* Ga2Au2Y (No. 139), (100) slab, 7.9-Å-thick slab: r2SCAN+SOC surface energy 1.19 J/m²
* AlB2-type yttrium diboride, Gd replacing Y, 1 out of 18: r²SCAN substitution energy 0.41 eV
* Au4Ta (No. 12), neutral Au antisite on the Ta site, supercell of 30 atoms, under gold-rich conditions: PET-OMAD-S (machine-learned potential) formation energy -0.29 eV
* D022 VPt3 (I4/mmm), Pd substituting for Pt (site 1 of 2), 1 in 24: BEEF-vdW (remark: doubtful: it includes the strain energy of another functional's geometry) substitution energy 0.12 eV
* LuYCl6 (No. 225): r²SCAN density 2.798 g/cm³, mean distance to the nearest neighbour 2.587 Å, lattice constant a 10.42 Å, mean distance from Cl to its 2 nearest neighbours 2.605 Å
* Au6Y4SiGe (No. 42): r²SCAN (remark: doubtful: the cell and its end members may not have kept one structure) energy of mixing from Y2Au3Ge and Y2Au3Si in the Pmm2 structure -1.009 meV/atom
* Rh5Ir4 (No. 139), neutral O at an interstitial site, periodic cell with 27 atoms: r²SCAN largest shift of a host atom 0.152 Å
* GaCu2Mn (No. 225), (110) slab, 6.2-Å-thick slab: BEEF-vdW work function 4.72 eV
* AlAgAuY (No. 216), neutral Y antisite on the Au site, periodic cell with 32 atoms: DFT-LDA density of states within about 0.4 eV of the Fermi level 0.419 states/eV per atom
* Ti5C3P2 (No. 166), neutral Ti vacancy (site 2 of 3), periodic cell with 40 atoms: r²SCAN mean outward shift of the defect site's first shell of neighbours 0.111 Å, largest shift of a host atom 0.111 Å
* Al2Zn2Pd3 (No. 166), (0001) slab, 6.8-Å-thick slab: GGA-PBEsol work function 4.17 eV
* Cu5Ni4 (No. 139), (101) slab, 9.5-Å-thick slab: r2SCAN+rVV10 (remark: doubtful: it includes the strain energy of another functional's geometry) surface energy 2.51 J/m²
* Pt2TaS3Se3 (No. 8), ultrathin sheet, number of layers: 2: rVV10 density of states within about 0.2 eV of the Fermi level 0.526 states/eV per atom
* Al3Ru2 (No. 139), Na replacing Ru, 1 out of 10: GGA-PBEsol substitution energy 3.39 eV
* IrFeTi2 (No. 225): SevenNet-0 (machine-learned potential) volume 14.2 Å³ per atom
* Bi5Ba2As (No. 8): HSE computed band gap 0.00 eV
* Ni2Co2Ru (No. 12), (100) slab, 7.2-Å-thick slab: GGA-PBEsol surface energy 2.76 J/m²
* MgIn2 (C2/c), (001) surface, 20.6 Å film: HSE computed band gap 0.00 eV
* Ga2Co2Sr (No. 129), (100) slab, 4.2-Å-thick slab: optB88-vdW magnetic moment 0.23 μB per atom
* Cu2Rh5Mn (No. 139): AM05 density of states within about 0.4 eV of the Fermi level 1.166 states/eV per atom, spin polarisation near the Fermi level 22.99 %, largest spin moment on one atom 2.692 μB
* cristobalite-like germanium diselenide (No. 122), Ta replacing Ge, 1 out of 10: vdW-DF2 net spin moment of the cell 0.995 μB, largest spin moment on one atom 0.457 μB
* AuPtScMg (No. 216): HSE12 density of states within about 0.4 eV of the Fermi level 0.387 states/eV per atom
* VCa6S7O (No. 107): HSE hole mass (harmonic mean over directions) 0.782 m_e, largest spin moment on one atom 0.819 μB
* In2Ga3P3Sb2 (Cm), neutral Sb-on-Ga antisite (next to 4 P), 30-atom cell: r²SCAN mean outward shift of the defect site's first shell of neighbours 0.214 Å, largest shift of a host atom 0.325 Å